a polar Pca2_1 Hf0.5Zr0.5O2(001) slab between the (110) faces of two molybdenum electrodes shorted together (8 cation planes thick, ordered alloy, bcc Mo strained to fit the film, abrupt single-domain model, polarization counted from cubic fluorite, with La in place of all the outermost cations and 1/2 O removed for each outermost cation at its top interface) was studied in RPBE on r2SCAN+rVV10 geometries (remark: not checked against measurements; such voltages were far off in lab checks, mostly with the wrong sign), where its internal bias voltage at zero displacement field (top minus bottom electron barrier height) equals 0.39 V.
the reaction RuO(dmpd)* → Ru(dmpd)* + O* on Ru(10-15) (dmpd: 2,4-dimethylpentadienyl) was studied in rev-vdW-DF2 (remark: this method missed its lab check; the barrier may be too low, as DFT didn't follow the whole path), where its E_a from the adsorbed reactant equals 0.40 eV.
Within HSE06 at r2SCAN's lattice, an O interstitial defect in Si-I (defect charge 0, C2 point symmetry) is found to have a mean O–Si distance over 2 neighbors of the defect O atom in a 64-site cell with one k-point of 1.612 Å.
O diffusion along the Σ13 (431)[-111] symmetric tilt grain boundary in bcc Mo was studied in GGA-PBEsol (remark: the same calculation in r2SCAN missed its lab check), where its energy change on segregation from the lowest-energy site in bulk Mo (negative if energetically favourable) equals -2.28 eV.
Within RPBE//r2SCAN+rVV10, the etch step (*O)3SiF + CF4(g) → (*O)2SiF2 + *OCF3 (CF4 breaking the Si-O back bond) on α-cristobalite SiO2(101) surface with a coverage of 4.9 F/nm² (supercell cross-section 1.63 nm²) (remark: not checked against measurements) is found to have an adsorption energy ΔE_ads of the unreacted species (more negative = more strongly bound) of 0.16 eV and a ΔE_rxn from isolated reactants to product of 1.47 eV.
Within r²SCAN, a Ti-for-Hf substitution neighboring an O interstitial in m-HfO2 (charge 0, at a 3-fold site of O, C1 symmetry, local vibrational mode: the only one, mainly a stretch of O-O) (remark: its lab check passed, but had no case like this) is found to have a harmonic wavenumber of 908 1/cm, an ω_harm (¹⁶O→¹⁸O at defect O) of 883 1/cm and a harmonic wavenumber after ¹⁶O → ¹⁸O isotope substitution at an O site 1.48 Å from the defect O atom of 883 1/cm.
Within r2SCAN with HSE06 band edges + a polaron self-interaction correction, a Sr-for-Ti substitution in rhombohedral BaTiO3 is found to have a zero-phonon line for electron capture in charge state -1 of 3.30 eV, a Franck–Condon relaxation energy on electron trapping by the -1 charge state of 1.23 eV, a mean phonon energy ħω for electron capture at q = -1 of 53 meV, a lower limit on the Huang–Rhys factor for electron capture by a center of charge -1 of 23.2, a classical barrier for nonradiative electron capture in the -1 charge state of 0.87 eV and a full width at half maximum of the emission band at room temperature for electron capture at charge -1 of 0.69 eV.
The reaction O-H* + MoO2Cl2 → O-MoO2Cl* + HCl (first ligand exchange) on hydroxylated monoclinic ZrO2(-111), with 4.5 bridging OH per nm² (1.33 nm² cell) was studied in r2SCAN+rVV10, where its length of the newly formed Mo-O bond in the product equals 1.78 Å.
Within rev-vdW-DF2//r2SCAN+rVV10, the reaction Ta(NMe2)5 → C10H29N5Ta* + H* (by C-H scission; Ta(NMe2)5 = pentakis(dimethylamido)tantalum) at a full inhibitor layer of acetylacetone (enol) (bound by Hacac → C5H7O2* + ½ H2; 2.7 per nm²), less one molecule per cell, on pristine Cu(111) (simulation cell cross-section 1.48 nm²) (remark: not checked against measurements; an unconfirmed saddle; the inhibitors move aside, over an unknown barrier) is found to have a saddle-point energy relative to the isolated reactants of -0.14 eV, a ΔE‡ (from the adsorbed state) of 0.67 eV and a transition-state energy difference between the inhibited and uninhibited surfaces (inhibited − uninhibited, each at its best site) of 0.19 eV.
The band of the symmetric N-H stretch of weakly hydrogen-bonded NH2 bonded to Si (one mode per cell) at the reacting site after the step N-H* + SiMe3Cl → N-SiMe2Cl* + CH4 on β-Si3N4(0001) with 6.0 NH2 and 6.0 NH per nm² (1.5 nm² cell) was studied in GGA-PBEsol (remark: such values missed their lab check in r2SCAN+rVV10; the product may have lower forms), where its harmonic wavenumber equals 3356 1/cm.
A Zn atom (with a share of the trapped electrons; neighbours O at 1.94, 1.99 and 1.99 Å; nearest metal Ga at 2.55 Å; 1.75 Å from the defect) at an O vacancy (charge 0; the missing O was bonded to 1 In, 1 Ga and 2 Zn; nearest metals Ga at 1.6 Å, Zn at 1.8 Å, In at 2.2 Å, Zn at 2.6 Å and Ga at 3.5 Å) in low-density amorphous InGaZnO4 (5.53 g/cm³) was studied in r²SCAN (remark: a learned potential made the glass), where its number of s electrons gained within the atom's sphere on introducing the defect equals 0.05.
the reaction Rh(C2H4)(acac)* → Rh(acac)* + C2H4* on Rh(111) (acac: acetylacetonate) was studied in optB88-vdW//rev-vdW-DF2 (remark: this method puts whole depositions too far uphill), where its Δ_rE for separately adsorbed species equals 0.16 eV.
Within CCSD(T)//ωB97X-D3(BJ), the gas-phase ion-pair formation e⁻ + Ge(vinyl)2 → Ge(vinyl)⁺ + C2H3⁻ + e⁻ (remark: not checked against measurements) is found to have a thermodynamic threshold energy at 0 K of 9.44 eV.
Within r2SCAN ΔSCF on r2SCAN+rVV10 geometries, a C atom (bonded to 3 H and Pt; C-Pt 2.05 Å; one of 2 alike) of intact adsorbed Pt(MeCp)Me3 on bare NiSi(010), in the setting Pnma, whose b is the shortest axis (coverage 0.89 per nm²) (remark: its lab check passed, but had no case like this; the thin slab distorts; the surface is metastable, as it has a lower form; partly dissociated, with a bond stretched by over 18%; at best metastable, as a reacted form is lower) is found to have a BE(C 1s) relative to the Fermi edge with single-line experimental calibration of 283.95 eV.
gas-phase negative ion formation via e⁻ + SiBr2I2 → SiBr2I + I⁻ was studied in PBE0-D3(BJ)//ωB97X-D3(BJ) (remark: not checked against measurements), where its thermodynamic threshold energy at 0 K equals -0.10 eV.
Within a collision-limit estimate on ωB97M(2)//PBE0-D3(BJ), the gas-phase reaction SnF3Cl → SnF2Cl + F (remark: not checked against measurements) is found to have an upper-limit estimate of log10(k_∞ / s⁻¹) at T = 200 °C of -32.1, an upper-limit estimate of log10(k_∞ / s⁻¹) at T = 300 °C of -23.4 and an upper-limit estimate of log10(k_∞ / s⁻¹) at T = 400 °C of -17.3.